DFT results

| crystal | case | method | remark | ¹⁷O quadrupolar coupling constant C_Q [MHz] | electric field gradient asymmetry parameter |
|---|---|---|---|---|---|
| amorphous oxide with a metal composition of In:Ga:Zn = 3:2:1 | O atom (bonded to 2 In and 2 Ga; 3.92 Å from the defect) at an O vacancy holding one H (charge +1; as H on metal; the missing O was bonded to 2 In and 2 Ga; nearest metals Ga at 1.8 Å, Ga at 2.1 Å, In at 2.5 Å, In at 2.6 Å and In at 3.6 Å) | r2SCAN | such values missed their lab check; a learned potential made the glass | -3.00 | 0.44 |